Simulation summary

compound	system	theory	remark	reactant adsorption energy (negative if bound) [eV]
hydroxylated α-cristobalite SiO₂(101) (single silanols, 4.9 OH/nm²)	reaction O-InMe2* + OH → O-InMe(OH)* + Me (ligand's substitution by a radical; following O-H* + InMe3 → O-InMe2* + CH4; the grafted In is bonded to one O and one OH of the surface), 1.63 nm² supercell	r2SCAN+rVV10	not checked against measurements; an electron probably moves, or a bond changes, on adsorption; the surface has already gained unpaired spins	-1.56